DFT results

Within r²SCAN ΔSCF on r²SCAN+rVV10 geometries, an O atom (bonded to H and O, and to Zr of the surface; donating an H bond to O) of intact adsorbed H2O2 on bare monoclinic ZrO2(-111) (coverage 0.75 per nm²) (remark: its lab check passed, but had no case like this; at best metastable, as a reacted form is lower) is found to have an initial-state part of the O 1s shift (relative to the substrate's own line) of 2.13 eV. The band of the rock of CH3 bonded to N (the highest in wavenumber of 3 such; one mode per cell) at the reacting site after the step SiMe3(NMe2) → SiMe3* + NMe2* on bare GaN(10-10) (1.0 nm² cell) was studied in PBEsol (remark: the product may have lower forms), where its harmonic wavenumber equals 1214 cm-1. antipolar orthorhombic (Pbca) Hf0.5Zr0.5O2 with Ca on 6.25% of the cation sites and compensating vacancies on 3.12% of the O sites (clamped to the polar phase's (001) plane at +2% biaxial strain, in its own lowest orientation, one quasi-random Hf15Zr15Ca2O62 cell) was studied in PBEsol (remark: not checked against measurements), where its computed band gap (counting any defect levels) equals 3.8 eV. Within r2SCAN, an In atom (bonded to 5 O; 3.46 Å from the defect) at an O vacancy (charge +2; the missing O was bonded to 2 In and 2 Zn; nearest metals In at 2.0 Å, In at 2.2 Å, Zn at 2.6 Å, Zn at 2.9 Å and Zn at 3.1 Å) in a-InGaZnO (In:Ga:Zn = 3:1:1) (remark: such values missed their lab check, which had only other elements; a learned potential made the glass; includes a lasting rearrangement of the glass) is found to have a quadrupole coupling C_Q of ¹¹⁵In of 287 MHz and a field-gradient asymmetry η of 0.41. Within r²SCAN+rVV10 on r²SCAN geometries, an Ag atom dissolved interstitially in amorphous Al₂O₃ (charge q = +1, E_F − E_VBM = E_g/2, mean of the per-cell minimum-energy sites) (remark: not checked against measurements; a learned potential made the glass; the glass settled further in some cells) is found to have a solution energy (against bulk Ag) of 1.53 eV and a solution energy (against a free Ag atom) of -1.64 eV. Within r²SCAN+rVV10, polar o-HfO₂ with 18.8% of the cations replaced by Eu and 4.69% of the O sites left vacant as compensation (unstressed, disorder represented by a single Hf₂₆Eu₆O₆₁ quasirandom cell) (remark: not checked against measurements; the polar phase is strongly distorted; a more distorted form of the stress-free polar phase is lower) is found to have a Hill bulk modulus of 199 GPa and a Hill shear modulus of 82 GPa. Within r2SCAN, a Ga atom (bonded to 5 O; 3.97 Å from the defect) at an O vacancy holding two H (charge 0; as two H on metals; the missing O was bonded to 2 Ga and 1 Zn; nearest metals Zn at 1.7 Å, Ga at 1.9 Å, Ga at 2.1 Å, Ga at 3.1 Å and Zn at 3.3 Å) in amorphous In-Ga-Zn oxide (In:Ga:Zn = 1:2:1) (remark: such values missed their lab check; a learned potential made the glass; the sign means little, as η is near 1) is found to have a quadrupole coupling C_Q of ⁷¹Ga of -15.6 MHz and a field-gradient asymmetry η of 0.97. Within r²SCAN+rVV10, the band of the bend of NH bonded to two Mo and N (the lower in wavenumber of 2 such; one mode per cell) at the reacting site after the step N2H4 → NHNH2* + H* (N2H4 dissociates at a bond to H) on bare Mo(110) (1.1 nm² cell) (remark: not checked against measurements; the product may have lower forms) is found to have an infrared intensity (per cell, field normal to the surface) of 0.2 km/mol. Si_Zn in zinc monoselenide (ZnSe) (net charge +2 per defect, number density 1 x 10^20/cm^3, scattering by free charge carriers excluded) was studied in HSE06 (partly with r²SCAN force constants) + T-matrix and Boltzmann transport (remark: the same calculation in r2SCAN missed its lab check on dopants that give free carriers; the defect's scattering is probably a little low), where its lattice thermal conductivity at 300 K (free paths limited by boundaries to 20 nm) equals 3.16 W/(m K), its lattice thermal conductivity at 300 K (free paths limited by boundaries to 100 nm) equals 5.81 W/(m K) and its lattice thermal conductivity at 300 K (free paths limited by boundaries to 1000 nm) equals 9.65 W/(m K). the cleavage of the Si-N bond in Si(NH₂)(OH)₂-NH₂ (Si3N4 cluster model) by aqueous HF in the presence of H₃PO₄ (3 more waters included explicitly, 1 mol dm⁻³ etchant with its components already associated, proceeds associatively) was studied in r²SCAN-D4/SMD//B3LYP-D4 (remark: this method missed its lab check; the change with temperature is unreliable; ωB97M-V's Si-N barriers are far below those from measured etch rates), where its log10 of the Eyring rate per bond in s⁻¹ (80 °C, 1 mol/L of preassociated etchant) equals 4.5 and its log10 of the Eyring rate per bond in s⁻¹ (160 °C, 1 mol/L of preassociated etchant) equals 6.2. A C atom (bonded to 3 H and N; one of 8 alike) of intact adsorbed Zr(NMe2)4 on NH₂/H-terminated Si(100)-(2×1) (one of each per dimer, all NH₂ on the same side of the dimer row) (coverage = 0.85/nm2) was studied in r²SCAN on r²SCAN+rVV10 geometries, where its Bader charge of C (ground state) equals 0.41 e, its Bader charge of C (with the core hole, counting its charge) equals -0.74 e, its adsorbate's gain of Bader electrons with the core hole (which overstates the charge transfer) equals 0.10 and its range of the initial-state C 1s shifts over the like atoms (highest less lowest) equals 0.37 eV. Within ωB97X-D3(BJ), the exchange reaction VOCl₃(g) + SiH₂I₂(g) → VOCl₂I(g) + SiH₂ClI(g) is found to have a V-I distance (new bond in the first product) of 2.47 Å, a V-I Mayer bond order (new bond in the first product) of 1.25, a Hirshfeld charge on the V in the first product of 0.39 e, a Si-Cl distance (new bond in the second product) of 2.04 Å, a Si-Cl Mayer bond order (new bond in the second product) of 1.18 and a Hirshfeld charge on the Si in the second product of 0.30 e. The reaction H(surface) + HCl(g) → Cl(surface) + H2(g) on partially Cl-substituted Ge(100)-(2×1):H (one H per dimer atom, 3.1 H nm⁻² exchanged for Cl) (1.28 nm² surface cell) was studied in r²SCAN+rVV10 (remark: this method missed its lab check on metals), where its mean reaction energy (from zero up to this coverage) equals -0.68 eV and its mean reaction energy (from 1.6 per nm² up to this coverage) equals -0.66 eV. the gas-phase reaction BBr₃ + HN(CH₃)₂ → BBr₂N(CH₃)₂ + HBr was studied in ωB97M-V//ωB97X-D3(BJ), where its Eckart tunneling factor at the highest transition state (100 °C) equals 1, its Eckart tunneling factor at the highest transition state (200 °C) equals 1, its Eckart tunneling factor at the highest transition state (300 °C) equals 1 and its Eckart tunneling factor at the highest transition state (400 °C) equals 1. Within HSE06, polar orthorhombic (Pca21) HfO2 with Ba on 3.12% of the cation sites and Ta on 6.25% of the cation sites (stress-free, one quasi-random Hf29Ta2BaO64 cell, single domain, axis 1 the long one and 3 along the polarization as counted from fluorite) (remark: not checked against measurements) is found to have a piezoelectric constant e33 of -1.40 C/m², a piezoelectric constant e31 of -2.27 C/m², a piezoelectric constant e32 of -1.48 C/m², a piezoelectric constant e15 of -0.30 C/m² and a piezoelectric constant e24 of 0.63 C/m². Within RPBE, diffusion of the Si vacancy along the (114)[1-10] symmetric tilt grain boundary in C11b MoSi2 (remark: not checked against measurements) is found to have a segregation energy from the same defect in bulk MoSi2 (negative if bound) of -1.91 eV. Within r2SCAN, an O atom (bonded to 1 In and 3 Zn; 3.89 Å from the defect) at an O vacancy holding one H (charge -1; as H on metal; the missing O was bonded to 4 In; nearest metals In at 1.5 Å, In at 2.1 Å, In at 2.2 Å, In at 2.5 Å and Zn at 3.7 Å) in amorphous In-Ga-Zn oxide (In:Ga:Zn = 5:1:6) (remark: such values missed their lab check; a learned potential made the glass; it may ionize in a larger cell; metals trap two of the electrons, and in HSE06 such forms are almost never as stable as charge +1) is found to have a quadrupole coupling C_Q of ¹⁷O of -1.92 MHz and a field-gradient asymmetry η of 0.69. monoclinic (P21/c) ZrO2 with uncompensated vacancies on 1.56% of the O sites (clamped to the polar phase's (001) plane at -2% biaxial strain, in its own lowest orientation, Zr32O63 cell) was studied in r2SCAN (remark: not checked against measurements), where its energy relative to the polar Pca21 film equals -35.5 meV per formula unit. Within r2SCAN, a Zn atom (bonded to 4 O; 3.63 Å from the defect) at an O vacancy (charge +2; the missing O was bonded to 3 In and 1 Zn; nearest metals In at 2.3 Å, In at 2.4 Å, In at 2.7 Å, Zn at 2.8 Å and Zn at 3.2 Å) in amorphous oxide of In and Zn in the atomic ratio 1:5 (remark: such values missed their lab check; a learned potential made the glass; the sign means little, as η is near 1) is found to have a quadrupole coupling C_Q of ⁶⁷Zn of -10.6 MHz and a field-gradient asymmetry η of 0.95. Within rev-vdW-DF2, the band of the umbrella of CH3 bonded to O (2 modes per cell) at the reacting site after the step N-H* + Si(nPr)(OMe)3 → N-Si(nPr)(OMe)2* + MeOH on β-Si3N4(0001) with 6.0 NH2 and 6.0 NH per nm² (1.5 nm² cell) (remark: not checked against measurements; the product may have lower forms) is found to have an infrared intensity (per cell, field normal to the surface) of 2.1 km/mol. C on O's site next to a vacancy of O in β-Ga2O3 in C2/m (on the O site with 3 Ga neighbours at a mean 1.91 Å and the O site with 4 Ga neighbours at a mean 2.01 Å, net spin 1 μB at charge +1 and 0 μB at charge 0, in a metastable form at charge +1) was studied in DD-r²SCAN (remark: one charge is never the lowest (negative U); the host also self-traps holes; from an extrapolated curve; such barriers missed their lab check, and real ones can be far lower), where its classical capture barrier from the configuration-coordinate curves (hole capture at charge 0) equals 1.10 eV. One He atom in borosilicate glass with four B to 15 Si (modelled as Si30B8O72) (at one cell's bottleneck, in a ring of 8 Si, 2 B and 10 O atoms, centred 1.99 Å from the nearest atom of the undisturbed glass, closest contact He to O 2.23 Å) was studied in PBE0-D3(BJ) on r²SCAN+rVV10 geometries (remark: not checked against measurements; the glass is a bond-switching model), where its barrier to permeation (highest point of the easiest path through the glass, relative to the free gas) equals 0.33 eV and its barrier to diffusion (highest point of the easiest path through the glass, relative to the lowest site) equals 0.38 eV. Within r2SCAN, N_C in cubic diamond (carbon) (q = -1, C3v) is found to have a mean distance from N to 3 C neighbours (for the defect's N) of 1.441 Å and a net spin moment of 0 μB. Within HSE06, Ag_Ti in antiferrodistortive strontium titanium trioxide (charge -2, spin 1/2, about Ci symmetry, nucleus: Ti with 6 O at 1.84 to 2.01 Å, 3.89 Å from the atom with the most spin, mean of 2 alike) (remark: not checked against measurements; some of the distortion may be the host's own) is found to have a quadrupole coupling eQVzz/h of ⁴⁷Ti of -20.6 MHz and a field-gradient asymmetry η of 0.17.